DFT results

We ran vdW-DF2 on Ti₃NiS₆ (space group R3̄) (remark: doubtful: it includes the strain energy of another functional's geometry) and found that its energy of formation is -1.29 eV/atom. We ran DFT-r2SCAN on Y₄ScCu₅ (space group P4/mmm) and found that its lattice constant a is 3.425 Å, its lattice constant c is 17.02 Å, its density is 5.973 g/cm³, its mean distance to the nearest neighbour is 2.930 Å and its shortest distance between two atoms is 2.810 Å.